CH3CH2I(ads) → CH2CH2I(ads) + H(ads) on Rh(111) with 1.3 nm⁻² of preadsorbed hexafluoroacetylacetonate, 1.57 nm² cell, hfac: hexafluoroacetylacetonate | harmonic transition-state theory on r2SCAN+rVV10//rev-vdW-DF2 (remark: the same calculation in rev-vdW-DF2 missed its lab check on clean surfaces' barriers; any barrier to entering the layer is left out; the slab's lower magnetic state isn't used; further bonds break past the saddle) | log10 of the reaction probability per collision from the gas (300 °C, if the layer doesn't block it): 0.0
a free-standing (001) film of 6 cation layers cut from polar orthorhombic (Pca21) HfO2, polar axis c, 1×2 cell, with 2 × (OH⁻ added on the positive face and H⁺ added on the negative face), doped with 1 Ta for Hf and 1 N for O per 52 Å² cell, dopants in the outermost cation layer at the polarization's negative face | r2SCAN+rVV10 (remark: not checked against measurements; sensitive to the arrangement of H) | change on doping in the vacuum-level step (polarization's positive face minus polarization's negative face): -1.15 eV
slab model of the tetragonal HfO2 (112) surface (P42/nmc, free-standing, 8 cation layers), indexed with a = 3.6 Å, b = 3.6 Å, c = 5.2 Å, coverage of 1 H2O per 36 Å² on each surface | r2SCAN+rVV10 (remark: not checked against measurements; it may have no barrier to the lower form; sensitive to the arrangement of H; only metastable) | magnitude of the difference between its faces' vacuum levels: 0.01 eV
alpha-cristobalite SiO2 (101) surface carrying 4.9 × 10¹⁴ NH2/cm², band of the free N-H stretch of weakly hydrogen-bonded NH2 bonded to Hf and Si (one mode per cell) at the reacting site after the step N-H* + HfCl4 → N-HfCl3* + HCl, in-plane cell area of 1.6 nm² | r2SCAN+rVV10 (remark: not checked against measurements; one of several forms of this termination; the product may have lower forms) | infrared intensity (per cell, field normal to the surface): 10 km/mol
pristine Ni(111), ordered monolayer of the thiol C6HF5S (R-SH → RS* + ½ H2, R = pentafluorophenyl), surface density 3.85 molecules per nm², 2 in each cell | r2SCAN+rVV10 on rev-vdW-DF2 geometries (remark: this kind of calculation missed its lab check; such changes were mostly too negative) | change in work function on coating: 0.03 eV
bare NiSi(010), in the setting Pnma, whose b is the shortest axis, Si atom (bonded to 3 C and N; one of 2 alike) of intact adsorbed SiMe3(NHSiMe3), coverage 0.44 per nm² | RPBE ΔSCF on r2SCAN+rVV10 geometries (remark: not checked against measurements; the thin slab distorts; the surface is metastable, as it has a lower form; at best metastable, as a reacted form is lower) | core-level Si 2p3/2 binding-energy shift (relative to Si bonded to N and 3 C in gaseous SiMe3(NHSiMe3), after adding the adsorbate-free surface's work function): 0.35 eV
bare Ta(110), ordered monolayer of the sulfonic acid C8H18O3S (R-SO3H → RSO3* + ½ H2, R = octyl) | optB88-vdW on rev-vdW-DF2 geometries (remark: not checked against measurements; a small difference, which magnifies errors) | reaction energy per added molecule (on going from 3.72 to 4.35 per nm², negative if favourable): -3.5 eV | reaction energy per added molecule (on going from 4.35 to 5.21 per nm², negative if favourable): -3.2 eV
SiI2* dissociation to SiI* + I* over the hexagonal MoSi2(10-11) surface with Si termination | optB88-vdW//rev-vdW-DF2 (remark: not checked against measurements; the surface itself rearranges) | reaction energy (each species adsorbed separately): -0.51 eV